DFT results

1. ordered GeSe$_{0.5}$S$_{0.5}$ in No. 26, neodymium incorporated on the germanium sublattice, site 2a at 0 0.11 0: r²SCAN+rVV10 with HSE06 band edges (remark: 4f levels left out) trap level Et − Ev (−1/+1) 1.10 eV, trap depth Ec − Et (−1/+1) 0.46 eV